First-principles data

[HSE06 hybrid DFT] intermetallic PdAgSn₆ in R3̄, No. 148: heat of formation = -0.03 eV per atom
[optPBE-vdW] intermetallic MgSc₂Pb₂ in P4/mbm, No. 127: heat of formation = -0.26 eV per atom
[DFT (PBEsol)] ordered RuGe₀.₅Si₀.₅ in P2₁, No. 4: heat of formation = -0.50 eV per atom
[HSE06 hybrid DFT] intermetallic Fe₃CuPtNi₇ in Pmmm, No. 47: heat of formation = -0.25 eV per atom
[MS-PBEl] wurtzite indium antimonide: heat of formation = -0.11 eV per atom [measured: InSb (zincblende, F-43m): formation enthalpy -29.3 kJ/mol (298 K)]
[DFT (PBEsol)] cubic K2SnBr6 in Fm-3m: heat of formation = -1.32 eV per atom [measured: K2SnBr6 (phase not stated): formation enthalpy -1218 kJ/mol (298 K)]
[DFT (PBEsol)] Ag2GeSiTe4 in Aem2: heat of formation = 0.05 eV per atom
[PET-OMAD-S (machine-learned potential)] Sb3Te4 in R-3m (remark: doubtful: it includes the strain energy of another functional's geometry): heat of formation = -0.09 eV per atom
[DFT (PBEsol)] ordered Hg₀.₅Zn₀.₅Se in Pmc2₁, No. 26: heat of formation = -0.43 eV per atom
[r2SCAN meta-GGA] intermetallic Zr₂AgAuHg₄ in Amm2, No. 38: heat of formation = -0.17 eV per atom
[DFT (PBEsol)] intermetallic LiNbPtZn in F4̄3m, No. 216: heat of formation = -0.46 eV per atom
[r2SCAN meta-GGA] AgAuI4 in C2/m (remark: doubtful: it includes the strain energy of another functional's geometry): heat of formation = -0.28 eV per atom